DFT results

When Al$_2$Sr$_5$Si$_2$N$_8$ (Pbcn, no. 60) is calculated with DFT (r2SCAN), the energy separation between the two highest valence bands is 0.00 eV.
We ran DFT (r2SCAN) on ordered In$_{0.25}$Al$_{0.75}$As (P-43m, no. 215) and found that its energy separation between the two highest valence bands is 0.00 eV.